compound, symmetry, case, method, remark, result
CaLaIn4, Imm2, -2% uniaxial strain along [100], PET-MAD-S 1.6 (machine-learned potential), without LO-TO splitting, highest optical phonon frequency at Γ 167 cm-1
BaIn3Mg, I-4m2, under biaxial strain of -0.5% in the (001) plane, HSE, -, volume per atom 29.4 Å³/atom